PBE predicts that trigonal GaBAs2 (P3m1) has a DOS near EF (about ±0.2 eV) of 0.046 states/eV per atom.